With r2SCAN, we obtain for Cu3GaO6 (P2_1/c) a theoretical band gap of 0.72 eV.

Calculations on NiCr3O6 (R-3) with r²SCAN+U yield a theoretical band gap of 0.00 eV.